Simulation summary

Crystal	Space group	Case	Theory	Remark	Semilocal electron affinity [eV]	Semilocal ionisation energy [eV]
Bi6MoO12	R-3	(11-20) surface	r2SCAN+rVV10	-	2.69	4.63
Na2HfS3	C2/m, No. 12	(10-1) face	r2SCAN+rVV10	-	3.19	5.57
MgV2O5	Cmcm, No. 63	(011) face	r2SCAN+rVV10	-	4.45	6.09
AgCd2GaSe4	Cm, No. 8	(010) face	r2SCAN+rVV10	-	5.12	5.27
Pb3SnTe4	P4/mmm, No. 123	(110) face	r2SCAN+rVV10	-	3.61	3.99
SrTaO2N	P4/mmm, No. 123	(201) face	r2SCAN+rVV10	about 0.5 eV more on a face of like energy	3.62	4.38
scheelite-type SrMoO4	I41/a, No. 88	(001) face	r2SCAN+rVV10	-	3.36	7.49
krautite (MnHAsO4·H2O)	-	(001) face	r2SCAN+U+rVV10	about 0.4 eV less on a face of like energy; a learned potential puts a cut that couldn't be used 0.49 J/m² lower	4.13	6.74
NbCoSn half-Heusler	-	(110) face	r2SCAN+rVV10	-	3.68	4.84
AgTaF6	Fm-3m, No. 225	(100) face	r2SCAN+rVV10	-	3.29	7.13
scheelite-type AgTcO4	-	(112) face	r2SCAN+rVV10	about 0.6 eV less on a face of like energy	5.66	7.22
ZrNF	Pmmn, No. 59	(001) face	r2SCAN+rVV10	-	3.47	5.83
BiSe2	C2/m, No. 12	(001) face	r2SCAN+rVV10	from the mean of two unlike faces	3.96	4.81
CuAu-I-type Ga2SbAs	-	(100) face	r2SCAN+rVV10	about 0.5 eV less on a face of like energy	4.33	4.74
Zn5Se4S	R3m, No. 160	(01-120) face	r2SCAN+rVV10	-	4.04	5.94
ScHBr2	P63/mmc, No. 194	(0001) face	r2SCAN+rVV10	-	3.51	6.34
AsS2	C2, No. 5	(001) face	r2SCAN+rVV10	-	3.89	5.54
Ag2Al2SeS3	C2, No. 5	(001) face	r2SCAN+rVV10	from the mean of two faces 0.4 eV apart	3.89	6.19
Ca3TiO5	I4/mcm, No. 140	(100) face	r2SCAN+rVV10	a learned potential puts a cut that couldn't be used 0.10 J/m² lower; the crystal distorts in a learned potential	-0.82	2.51
Hg3ZnS4	P-43m	(100) surface	r2SCAN+rVV10	-	5.24	5.64
LaAsTe	Pnma	(111) surface	r2SCAN+rVV10	-	3.92	4.15
LiAlSe2	Pna21, No. 33	(010) face	r2SCAN+rVV10	-	2.78	6.58
Gd3AlO6	Cmc21, No. 36	(110) face	r²SCAN	-	0.84	5.28
MgGa2SiN4	I-42m, No. 121	(110) face	r2SCAN+rVV10	from the mean of two faces 0.9 eV apart	2.80	6.12